First-principles data

Task: estimate the DD-PBE0 on HSE06 geometries result for the vacancy-Li pair (V_{Si}–Li_{i}) in diamond cubic Si (Fd-3m, cubic) (charge +1, spin 1, about Cs symmetry, nucleus: Si with 4 Si at 2.35 to 2.36 Å, 3.66 Å from the atom with the most spin, mean of 2 alike) (remark: the isotropic part lacks core polarization).
Answer: isotropic ²⁹Si hyperfine coupling a -7.65 MHz and axial ²⁹Si hyperfine coupling b (A∥ = a + 2b) -2.34 MHz